Compound & Space group & Theory & Calculated bandgap [eV] & observed \\
\hline
RbKNaSb & P6$_{3}$mc, hexagonal & r2SCAN & 0.78 & - \\
SnSe & P6$_{3}$mc, hexagonal & HSE06 & 0.83 & SnSe (Pnma): band gap 0.9 eV (approximate) \\